Computed values

At the r²SCAN+U level, monoclinic Na3CoF6 in P2_1/c shows a formation energy of -2.7 eV atom⁻¹.

According to r²SCAN, LaNi2Rh in R-3m has a formation energy of -0.4 eV atom⁻¹.

At the r²SCAN level, tetragonal Ca3Ag2In in P4/mmm shows a formation energy of -0.4 eV atom⁻¹.

At the r²SCAN level, monoclinic ScCu2Zn2 in P2_1/m shows a formation energy of -0.2 eV atom⁻¹.

At the r²SCAN level, tetragonal YCu4Ga8 in I4/mmm shows a formation energy of -0.2 eV atom⁻¹.

According to r²SCAN, tetragonal Sc4Pd5Zn in P4/mmm has a formation energy of -0.9 eV atom⁻¹.

At the r²SCAN+rVV10 level, monoclinic Tl2AgSbBr6 in P2_1/c shows a formation energy of -0.7 eV atom⁻¹.

According to r²SCAN+U, monoclinic ordered Na0.5Li0.5PuBr4 in P2/m has a formation energy of -1.9 eV atom⁻¹.

At the r²SCAN level, orthorhombic Au4ZnGa in Cmc2_1 shows a formation energy of -0.1 eV atom⁻¹.

At the r²SCAN level, orthorhombic Sr2RuIrIn4 in Amm2 shows a formation energy of -0.4 eV atom⁻¹.

According to r²SCAN+U, triclinic NaTi4O8 in P-1 has a formation energy of -3.2 eV atom⁻¹.

According to r²SCAN, orthorhombic ordered Ba0.5Sr0.5Ag in Amm2 has a formation energy of -0.3 eV atom⁻¹.

At the r²SCAN level, hexagonal CaMg2Al6O12 in P-6 shows a formation energy of -3.2 eV atom⁻¹.

At the r²SCAN level, MnCu3 in I4/mmm shows a formation energy of 0.0 eV atom⁻¹.

At the r²SCAN level, rhombohedral Ce2UOs3 in R-3m shows a formation energy of -0.3 eV atom⁻¹.

According to r²SCAN+U, trigonal Ba3NpZr2O9 in P-3m1 has a formation energy of -3.6 eV atom⁻¹.